First-principles data

[r2SCAN] Ga6O (space group R-3m): ΔEf = -0.38 eV/atom
[optB86b-vdW] yttrium orthoaluminate (YAlO3) (space group R32) (remark: doubtful: it includes the strain energy of another functional's geometry): ΔEf = -3.37 eV/atom; vs experimental value: YAlO3 (perovskite, Pnma): formation enthalpy = -1813.4 kJ/mol (298 K)
[r²SCAN+D3(BJ)] AgCuCl2 (space group P4/mmm) (remark: doubtful: it includes the strain energy of another functional's geometry): ΔEf = -0.46 eV/atom
[PBE] HfSiC2 (space group P6_3mc): ΔEf = -0.05 eV/atom